compound	space group	system	method	remark	result	experiment
geikielite (MgTiO3)	-	point defect Ti_Mg[0], calculated in a cell of 40 atoms	r²SCAN	-	total magnetic moment per cell 2 Bohr magnetons; highest spin magnetic moment among all atomic sites 0.730 Bohr magnetons	-
AuInSn2(110) surface	P4/mmm	d_slab = 9.7 Å	r²SCAN	-	WF 4.23 eV	-
ZrTiN	Pmn21	-	r2SCAN+rVV10	-	N(E) within ~0.4 eV of EF 0.482 states/eV per atom	-
NbW2SnS8	P-6m2	Te substituting for S (site 2 of 4), 1 in 24	LDA	doubtful: it includes the strain energy of another functional's geometry	substitution energy 1.60 eV	-
TiCrSb2(11-20) surface	P-3m1	d_slab = 4.0 Å	GGA-PBE	-	WF 4.86 eV	-
ordered HgS0.5Te0.5(11-20) surface	R3m	d_slab = 6.5 Å	GGA-PBE	-	ionization potential (IP) 5.26 eV	-
C(110) surface	Fd-3m	6.3 Å film with H-terminated surfaces	GGA-PBE	-	E_vac − E_CBM 1.04 eV	-
Mo4SSeTe6	Pm	-	rev-vdW-DF2	-	a-axis lattice constant 5.987 Å; b lattice parameter 3.457 Å; lattice parameter c 13.71 Å	-
Zr2Sn2S5Se3	Cm	point defect P_S (site 2 of 3), site fraction 1/10	r²SCAN	-	a-axis lattice constant 13.05 Å; b lattice parameter 7.481 Å; lattice parameter c 7.402 Å; mean dopant–neighbour distance over the 3 closest atoms 2.593 Å; lattice volume change on a per-atom basis -0.626 %	-
NaBiO2(001) surface	P21/m	d_slab = 19.4 Å	GGA-PBE	doubtful: the cells may differ in a second way, such as a distortion that only some of them made, so their differences needn't come from the stated change	E_vac − E_CBM 2.20 eV	-
VAu4	I4/m	-	GGA-PBE	-	a-axis lattice constant 6.517 Å; lattice parameter c 4.044 Å; crystallographic density Dx 16.22 g/cc; average nearest-neighbor distance 2.845 Å; minimum nearest-neighbour distance 2.839 Å	a = 6.4, c = 3.98 Å (Ni4Mo type)
MgZnSi2O6	R3	point defect Sb_Mg, site fraction 1/4	GGA-PBEsol	-	total magnetic moment per cell 0.998 Bohr magnetons; highest spin magnetic moment among all atomic sites 0.169 Bohr magnetons	-
PdNiGe	Pmn21	-	GGA-PBEsol	-	bulk modulus 172 GPa	-
MoGeSi	C2/m	(110) surface, 12.0 Å film	GGA-PBEsol	-	calculated bandgap 0.00 eV	-
Hf2ZrC2N	C2/m	-	PET-OMat-S (machine-learned potential)	-	S-wave velocity of the polycrystalline material 3.976 km/s; Debye temperature ΘD from the average sound velocity 564.9 K	-
LaGe2NbO8	I-4m2	-	r²SCAN	-	crystallographic density Dx 5.487 g/cc; average nearest-neighbor distance 1.842 Å; a-axis lattice constant 6.996 Å; lattice parameter c 6.246 Å; average nearest-neighbor distance around Ge (CN = 4) 1.763 Å	-